Computed values

K2PbCuCl6 (Fm-3m), under 1.5 GPa / r²SCAN / V/N 26.4 Å3/atom
MnRhNiPb (F-43m) / PBEsol / near-Fermi-level density of states (DOS, window half-width ≈ 0.2 eV) 0.772 states/eV per atom / ⟨vF⟩ 4.020 10⁵ m/s / electron spin polarization in an energy window around EF -31.04 % / largest local spin magnetic moment μ_spin 3.663 μB
HCdSeCl (P6_3mc) / GW (G₀W₀@PBE) / calculated Eg^dir 3.052 eV
Co4GeSi3 (R3), +3% equibiaxial strain in (0001) / GFN1-xTB (tight binding) / V/N 11.9 Å3/atom
PtSe2, atomically thin sheet, uniaxial strain of -0.5% in the sheet plane, transverse to the shortest primitive vector / LAK / electron affinity (EA) 4.35 eV
Mg4MnO5 (R-3m), +0.8% axial strain in the [0001] direction / rigid-ion Morse (force field) / strain energy per atom 0.470 meV/atom / σ_uniaxial (tensile > 0) 1.954 GPa
ThAl (Cmcm) / r²SCAN / bulk modulus B 72 GPa
wurtzite ZnS (P63mc), +3% uniaxial strain along [1-100] / PBE / average transverse strain -0.819 %
TiMo (Cmmm), -0.8% axial strain in the [010] direction / PBE / lowest q = 0 optical phonon frequency ν_opt (minus sign if imaginary) 164.6 cm^-1
rock-salt HfN (Fm-3m), -1.5% biaxial strain in the (001) plane / PET-OMat-S (machine-learned potential) / lowest q = 0 optical phonon frequency ν_opt (minus sign if imaginary) 458.7 cm^-1
In4PAs3 (Cmm2), +1.2% equibiaxial strain in (100) / PET-OMAD-S+D3(BJ) (machine-learned potential) / strain energy per atom 2.608 meV/atom / mean in-plane stress σ∥ (positive = tensile) 1.310 GPa
Ta2NbN3 (P3), -2.4% axial strain in the [11-20] direction / PBEsol / calculated VBM–CBM gap 0.00 eV